rev-vdW-DF2 gives dmap adsorbed on Al/Ni-terminated NiAl(110) (dmap: 1-dimethylamino-2-propoxide) (remark: this method missed its lab check) a formation energy (against CH4(g), H2O(g), NH3(g) and H2(g)) of 2.96 eV. RPBE//rev-vdW-DF2 gives Ru(101̄5) with adsorbed CH₂CHCCH₂ (remark: the same calculation in rev-vdW-DF2 missed its lab check) a formation energy (against CH4(g) and H2(g)) of 4.11 eV. HSE06 (relaxed in HSE06) predicts that an additional H2O unit in noncrystalline InGaZnO₄ (present as the molecule or as two hydroxyl species) (at a site beside a void where it rests at charge 0 as two hydroxyls, with O bonded to Ga at 1.96 Å, Zn at 2.12 Å, In at 2.40 Å, and O bonded to Ga at 1.98 Å, Zn at 1.99 Å, Fermi level at the conduction band minimum, against water vapour) (remark: a learned potential made the glass; not checked against measurements, and a related check on crystals missed; without dispersion; one site in one model) has a formation energy (charge 0) of -0.79 eV. rev-vdW-DF2 predicts that CHC(CH)NCH adsorbate on CoSi₂(111), Si-terminated (remark: this method missed its lab check) has a formation energy (against CH4(g), NH3(g) and H2(g)) of 5.92 eV. HSE gives nitrogen incorporated in place of oxygen in the amorphous In₂O₃ network (average over sites, Fermi energy at the conduction band bottom, with respect to ½N₂ and ½O₂) (remark: a learned potential made the glass; not checked against measurements, and a related check on crystals missed) a formation energy (charge +1) of 4.90 eV and a formation energy (charge -1) of 4.39 eV. HISS gives the H interstitial at the SiO₂/Si₀.₇₅Ge₀.₂₅(001) interface (Si₀.₇₅Ge₀.₂₅ strained to Si) (1.9 Å into the amorphous SiO2 from interface 2, bonded to 1 O at charge +1, bonded to 1 Si at charge -1, Fermi level at the VBM of Si0.75Ge0.25, against H2 molecules) (remark: one site in one model; not checked against measurements) a formation energy (charge +1) of 0.63 eV. HISS predicts that N_O in amorphous In-Zn oxide (In:Zn = 1:1) (O site whose first shell was Zn (1.97, 1.98, 2.02 Å) and In (2.21 Å), electron chemical potential at the CBM, atomic chemical potentials set by ½N₂ and ½O₂) (remark: a learned potential made the glass; not checked against measurements, and a related check on crystals missed; a single hole may be bound too weakly; one site in one model) has a formation energy (charge 0) of 5.00 eV. rev-vdW-DF2 predicts that the OH adsorbate on an ε-TaN(101̄1) slab with N termination (remark: this method missed its lab check) has a formation energy (against H2O(g) and H2(g)) of -2.15 eV.